r2SCAN+rVV10 with HSE06 band edges + a hydrogenic model with r2SCAN's band mass gives the point defect Nᵢ in alpha-GeTe (space group R3m, no. 160) (remark: a lower state may be missing; spin-orbit coupling matters here, and is left out; this method missed its lab check) a (−/0) charge transition level above the VBM of 0.00 eV and a (−/0) charge transition level below the CBM of 0.72 eV.
PBEsol (partly with r2SCAN force constants) + T-matrix and Boltzmann transport gives Ti on Si's site in 4H-SiC (space group P63mc) (4H polytype, quasi-cubic (k) Si site, neutral, 1e20 defects/cm³, averaged over directions) (remark: the same calculation in r2SCAN missed its lab check; from a small supercell, whose images affect the defect strongly) a lattice thermal conductivity (LTC) at T = 200 K of 391 W m-1 K-1, a lattice thermal conductivity (LTC) at T = 400 K of 161 W m-1 K-1 and a lattice thermal conductivity (LTC) at T = 600 K of 106 W m-1 K-1.
harmonic transition-state theory on optB88-vdW//rev-vdW-DF2 gives the reaction vtms* → Si(CH3)3* + CH2CH* on Cu(111) (vtms: vinyltrimethylsilane, SiC5H12) (remark: the same calculation in rev-vdW-DF2 missed its lab check on barriers) a log10(kf/s⁻¹) at 200 °C of 1.7, a log10(kf/s⁻¹) at 300 °C of 3.5, a log10(kf/s⁻¹) at 400 °C of 4.7, a log10 of the reverse rate constant in s⁻¹ at 300 °C, per site at unit coverages of 7.8 and a log10 of the reaction probability per gas-surface collision at 300 °C of -8.4.
transition-state theory with Eckart tunneling on PBE0-D3(BJ)//ωB97X-D3(BJ) predicts that the gas-phase oxidative addition Ru(chd)(CO)2 + CH4 → RuH(CH3)(chd)(CO)2 (chd: 1,3-cyclohexadiene) (remark: the same calculation in ωB97M-V missed its lab check on rates; may be far slower at low pressure) has a log10(k∞/cm³ molecule⁻¹ s⁻¹) at 100 °C of -22.3, a log10(k∞/cm³ molecule⁻¹ s⁻¹) at 200 °C of -20.4, a log10(k∞/cm³ molecule⁻¹ s⁻¹) at 300 °C of -19.1 and a log10(k∞/cm³ molecule⁻¹ s⁻¹) at 400 °C of -18.2.